{"compound": "LaZn5", "space_group": "P6/mmm, no. 191", "method": "r²SCAN", "r2SCAN electron-phonon resistivity at 300 K in the lowest-resistivity direction, including any SOC correction [micro-ohm cm]": 22.32}